Simulation summary

- gas-phase abstraction by CH₃ from Rh(N,N'-dimethylacetamidinate)(CO)₂, giving Rh(CH₃NC(CH₃)NCH₂)(CO)₂ + CH₄, Me-amd: N,N'-dimethylacetamidinate: ωB97X-D3(BJ) molar reaction entropy Δ_rS at T = 298 K and p = 1 bar -15.6 J/(mol K), zero-point energy difference (products minus reactants) 7.2 kJ mol⁻¹
- the gas-phase protolysis Ru(Me-amd)2(CO)2 + (CH3)2NNH2 → Ru(CH3N(CH3)NH)(Me-amd)(CO)2 + HMe-amd, HMe-amd: N,N'-dimethylacetamidine, Me-amd: N,N'-dimethylacetamidinate: ωB97X-D3(BJ) molar reaction entropy Δ_rS at T = 298 K and p = 1 bar 1.0 J/(mol K), zero-point energy difference (products minus reactants) 3.5 kJ mol⁻¹